Calculated properties

Task: estimate the DFT (r2SCAN) result for a Zn atom (bonded to 4 O; 2.63 Å from the defect) at interstitial H (charge +1; as a hydroxyl; nearest metals Zn at 2.3 Å, In at 2.4 Å, In at 2.5 Å, Zn at 2.6 Å and In at 3.0 Å) in amorphous In-Ga-Zn-O (In:Ga:Zn = 5:1:6) (remark: not checked against measurements; a learned potential made the glass; without the cell's charged background, about 0.2 eV higher per unit of positive charge; with the core hole its sign may differ).
Answer: Zn 1s binding energy shift without final-state effects, relative to the Zn average in the defect-free film 0.23 eV and initial-state Zn 1s core-level binding energy shift relative to the same atom in the defect-free structure 0.11 eV

Task: estimate the DFT (r2SCAN) result for a Zn atom (bonded to 4 O; 3.92 Å from the defect) at interstitial H (charge -1; as a hydroxyl; nearest metals Ga at 2.3 Å, Zn at 2.5 Å, In at 2.7 Å, In at 2.8 Å and Zn at 2.8 Å) in amorphous In-Ga-Zn oxide (In:Ga:Zn = 2:1:1) (remark: not checked against measurements; a learned potential made the glass; it may ionize in a larger cell; metals trap two of the electrons, and in HSE06 such forms are almost never as stable as charge +1; includes a lasting rearrangement of the glass; without the cell's charged background, about 0.2 eV higher per unit of positive charge; with the core hole its sign may differ).
Answer: Zn 1s binding energy shift without final-state effects, relative to the Zn average in the defect-free film -0.12 eV and initial-state Zn 1s core-level binding energy shift relative to the same atom in the defect-free structure 0.17 eV

Q: What does DFT (r2SCAN) give for a Zn atom (bonded to 4 O; 2.94 Å from the defect) at an O vacancy holding one H (charge +1; as H on metal; the missing O was bonded to 1 In, 1 Ga and 1 Zn; nearest metals Ga at 2.0 Å, Zn at 2.0 Å, In at 2.5 Å, Zn at 3.2 Å and In at 3.4 Å) in amorphous InGaZnO4 (a-InGaZnO4) (remark: not checked against measurements; a learned potential made the glass; without the cell's charged background, about 0.2 eV higher per unit of positive charge; with the core hole its sign may differ)?
A: The Zn 1s binding energy shift without final-state effects, relative to the Zn average in the defect-free film is 0.00 eV and the initial-state Zn 1s core-level binding energy shift relative to the same atom in the defect-free structure is 0.04 eV.

Q: What does DFT (r2SCAN) give for a Zn atom (with a share of the trapped electrons; neighbours O at 1.95, 2.00 and 2.06 Å; nearest metal In at 2.68 Å; 2.48 Å from the defect) at interstitial H (charge -1; as a hydroxyl; nearest metals Ga at 2.4 Å, Zn at 2.5 Å, Zn at 2.6 Å, Ga at 2.8 Å and Ga at 3.0 Å) in amorphous In-Ga-Zn-O (In:Ga:Zn = 1:1:4) (remark: not checked against measurements; a learned potential made the glass; it may ionize in a larger cell; metals trap two of the electrons, and in HSE06 such forms are almost never as stable as charge +1; without the cell's charged background, about 0.2 eV higher per unit of positive charge; with the core hole its sign may differ)?
A: The Zn 1s binding energy shift without final-state effects, relative to the Zn average in the defect-free film is 0.78 eV and the initial-state Zn 1s core-level binding energy shift relative to the same atom in the defect-free structure is 0.30 eV.

Task: estimate the DFT (r2SCAN) result for a Zn atom (bonded to 4 O; 3.67 Å from the defect) at an O vacancy (charge +2; the missing O was bonded to 1 In and 3 Zn; nearest metals In at 2.1 Å, Zn at 2.3 Å, Zn at 2.5 Å, Zn at 2.8 Å and Ga at 3.4 Å) in amorphous In-Ga-Zn-O (In:Ga:Zn = 1:1:2) (remark: not checked against measurements; a learned potential made the glass; without the cell's charged background, about 0.2 eV higher per unit of positive charge; with the core hole its sign may differ).
Answer: Zn 1s binding energy shift without final-state effects, relative to the Zn average in the defect-free film -0.16 eV and initial-state Zn 1s core-level binding energy shift relative to the same atom in the defect-free structure 0.04 eV

Task: estimate the DFT (r2SCAN) result for a Zn atom (bonded to 4 O; 3.92 Å from the defect) at an O vacancy holding one H (charge +1; as H on metal; the missing O was bonded to 2 Ga and 1 Zn; nearest metals Ga at 1.8 Å, Zn at 1.9 Å, Zn at 2.5 Å, Ga at 3.2 Å and Zn at 3.6 Å) in amorphous gallium zinc oxide with an atomic Ga:Zn ratio of 1:2 (remark: not checked against measurements; a learned potential made the glass; includes a lasting rearrangement of the glass; without the cell's charged background, about 0.2 eV higher per unit of positive charge; with the core hole its sign may differ).
Answer: Zn 1s binding energy shift without final-state effects, relative to the Zn average in the defect-free film 0.02 eV and initial-state Zn 1s core-level binding energy shift relative to the same atom in the defect-free structure 0.17 eV

Task: estimate the DFT (r2SCAN) result for a Zn atom (bonded to 4 O; 3.81 Å from the defect) at an O vacancy holding two H (charge +2; as one H on metal and a hydroxyl; the missing O was bonded to 1 In, 1 Ga and 2 Zn; nearest metals Ga at 1.7 Å, Zn at 2.1 Å, Zn at 2.3 Å, In at 2.8 Å and Ga at 3.5 Å) in amorphous In-Ga-Zn-O (In:Ga:Zn = 1:3:2) (remark: not checked against measurements; a learned potential made the glass; without the cell's charged background, about 0.2 eV higher per unit of positive charge; with the core hole its sign may differ).
Answer: Zn 1s binding energy shift without final-state effects, relative to the Zn average in the defect-free film 0.02 eV and initial-state Zn 1s core-level binding energy shift relative to the same atom in the defect-free structure 0.26 eV

Q: What does DFT (r2SCAN) give for a Zn atom (bonded to 3 O; to 4 O without the defect; 3.84 Å from the defect) at interstitial H (charge -1; as a hydroxyl; nearest metals Zn at 2.5 Å, In at 2.7 Å, Ga at 2.7 Å, Ga at 2.9 Å and Ga at 3.0 Å) in amorphous In-Ga-Zn oxide (In:Ga:Zn = 2:1:2) (remark: not checked against measurements; a learned potential made the glass; it may ionize in a larger cell; metals trap two of the electrons, and in HSE06 such forms are almost never as stable as charge +1; includes a lasting rearrangement of the glass; without the cell's charged background, about 0.2 eV higher per unit of positive charge; with the core hole its sign may differ)?
A: The Zn 1s binding energy shift without final-state effects, relative to the Zn average in the defect-free film is 0.59 eV and the initial-state Zn 1s core-level binding energy shift relative to the same atom in the defect-free structure is 0.16 eV.

Task: estimate the DFT (r2SCAN) result for a Zn atom (bonded to 4 O; 3.08 Å from the defect) at an O vacancy holding one H (charge +1; as H on metal; the missing O was bonded to 3 In and 1 Zn; nearest metals Zn at 2.0 Å, In at 2.1 Å, In at 2.2 Å, In at 2.7 Å and Zn at 2.8 Å) in amorphous indium zinc oxide with an atomic In:Zn ratio of 1:3 (remark: not checked against measurements; a learned potential made the glass; without the cell's charged background, about 0.2 eV higher per unit of positive charge; with the core hole its sign may differ).
Answer: Zn 1s binding energy shift without final-state effects, relative to the Zn average in the defect-free film 0.00 eV and initial-state Zn 1s core-level binding energy shift relative to the same atom in the defect-free structure 0.04 eV

Task: estimate the DFT (r2SCAN) result for a Zn atom (bonded to 4 O; to 5 O without the defect; 2.39 Å from the defect) at an O vacancy (charge 0; the missing O was bonded to 4 Zn; nearest metals Zn at 1.5 Å, Zn at 1.8 Å, Zn at 2.0 Å, Zn at 2.4 Å and Zn at 3.2 Å) in amorphous indium zinc oxide with an atomic In:Zn ratio of 1:5 (remark: not checked against measurements; a learned potential made the glass; with the core hole its sign may differ).
Answer: Zn 1s binding energy shift without final-state effects, relative to the Zn average in the defect-free film 0.27 eV and initial-state Zn 1s core-level binding energy shift relative to the same atom in the defect-free structure 0.49 eV

Task: estimate the DFT (r2SCAN) result for a Zn atom (bonded to 4 O; 2.64 Å from the defect) at an O vacancy (charge 0; the missing O was bonded to 1 In and 2 Ga; nearest metals Ga at 1.6 Å, In at 1.7 Å, Ga at 2.4 Å, Zn at 2.6 Å and In at 3.4 Å) in amorphous In-Ga-Zn-O (In:Ga:Zn = 3:1:1) (remark: not checked against measurements; a learned potential made the glass; with the core hole its sign may differ).
Answer: Zn 1s binding energy shift without final-state effects, relative to the Zn average in the defect-free film 0.01 eV and initial-state Zn 1s core-level binding energy shift relative to the same atom in the defect-free structure 0.16 eV

Task: estimate the DFT (r2SCAN) result for a Zn atom (bonded to 4 O; 3.88 Å from the defect) at an O vacancy holding one H (charge -1; as H on metal; the missing O was bonded to 1 Ga and 3 Zn; nearest metals Zn at 1.4 Å, Zn at 1.4 Å, Zn at 1.6 Å, Zn at 3.4 Å and Zn at 3.4 Å) in amorphous In-Ga-Zn-O (In:Ga:Zn = 1:3:6) (remark: not checked against measurements; a learned potential made the glass; metals trap two of the electrons, and in HSE06 such forms are almost never as stable as charge +1; without the cell's charged background, about 0.2 eV higher per unit of positive charge; with the core hole its sign may differ).
Answer: Zn 1s binding energy shift without final-state effects, relative to the Zn average in the defect-free film -0.25 eV and initial-state Zn 1s core-level binding energy shift relative to the same atom in the defect-free structure -0.13 eV